First-principles data

Within r2SCAN on r2SCAN+rVV10 geometries, a free-standing (101) slab of tetragonal (P42/nmc) ZrO2 with 6 cation layers (indexed on a 3.6 × 3.6 × 5.2 Å cell, with 2 H2O taken up on each face, doped with 1 Ti for Zr per 45 Å² cell, dopants in the middle layers) (remark: not checked against measurements; sensitive to the arrangement of H) is found to have an absolute difference in vacuum-level step between the doped and undoped films of 0.02 eV.